With r2SCAN with half a core hole, we obtain for an O atom (neighbours Ga at 1.87 Å (which has 3 O), Zn at 2.04 Å (4 O), In at 2.18 Å (5 O), In at 2.29 Å (6 O); 3.25 Å from the defect) at an O vacancy (charge 0; the missing O was bonded to 1 In and 2 Ga; nearest metals Ga at 1.7 Å, In at 2.0 Å, Ga at 2.1 Å, Ga at 3.0 Å and Zn at 3.3 Å) in amorphous InGaZnO4 (cooled at 270 K/ps) (1 eV broadening, energy scale calibrated to ZnO's measured peak) (remark: not checked against measurements; a learned potential made the glass) a peak absorption cross section at the oxygen K edge (1st peak out of 3) of 0.64 Mb, an O K-edge XAS intensity at the top of peak 2 of 3 (as a cross section) of 0.97 Mb and an O K-edge absorption cross section at the 3rd of 3 peaks of 1.06 Mb.